1. MgNi2Al (space group P4/mmm, #123), +1.5% strain applied along the [110] axis: HSE12s calculated energy band gap 0.0 eV